Crystal, Space group, Case, Theory, Calculated E_g^dir [eV]
tetragonal TlKCl4 (001), "I4_1/a, #88", 3.8 Å film, HSE06, 4.666
orthorhombic Cd2OSe (100), "Cmc2_1, #36", 3.7 Å film, HSE06, 2.783